Simulation summary

ScNbGe4 in I422 by PBEsol => density of states within about 0.2 eV of the Fermi level 0.392 states/eV per atom